Simulation summary

Y2InGaO6 in P-6m2 (+2% uniaxial strain along [1-100]) was studied in DFT-LDA, where its calculated band gap equals 2.3 eV.
Within r2SCAN meta-GGA, magnesium zinc oxide (MgZnO2) in No. 160 is found to have a formation energy per atom of -2.2 eV per atom.
Within DFT (PBEsol), MnTe (manganese telluride) in No. 119 (at 3 GPa) (remark: doubtful) is found to have a calculated band gap of 0.9 eV. In experiments on MnTe (B8, P63/mmc) at ambient pressure, the optical gap is 1.3 eV.
Within DFT (PBE), Al2AsSb in No. 115 (on the lattice of Ga2AsSb) is found to have a Hill-averaged shear modulus GH of 33.14 GPa, a Young's modulus (Voigt–Reuss–Hill average) of 83.17 GPa, an elastic tensor component C11 of 107.3 GPa, an elastic tensor component C12 of 22.10 GPa and an elastic tensor component C13 of 41.20 GPa.